First-principles data

When a Ti atom (in Br2Ti; bonded to 2 Br, and to 2 O of the surface) of the adsorbed product of the step O-H* + O-TiBr3* → (O)2TiBr2* + HBr (earlier: TiBr4 binds at O-H and loses Br as HBr) on hydroxylated anatase TiO2(001), with 4.7 terminal OH per nm² (coverage 0.78 per nm²) is calculated with r2SCAN ΔSCF on r2SCAN+rVV10 geometries (remark: its lab check passed, but had no case like this; the real surface's full reconstruction is left out; its calibration, in a metal, may not carry over; the product may have lower forms; less sure for a transition metal in a compound), the Ti 2p3/2 binding energy (referenced to the vacuum level of the adsorbate-free surface, calibrated to one measured line) is 462.89 eV.